Within learned potential, on a structure that it relaxed and DFT didn't, the nickel bismuthide(010) surface [Cmcm] is found to have a hydrogen adsorption energy predicted by a machine-learning interatomic potential on a structure optimised by the potential rather than by DFT of 0.13 eV, a sulfur adsorption energy predicted by a machine-learning interatomic potential on a structure optimised by the potential rather than by DFT of -0.52 eV and an E$_{ads}$(H) − E$_{ads}$(S) from an MLIP (MLIP-relaxed structure, no DFT relaxation) of 0.66 eV.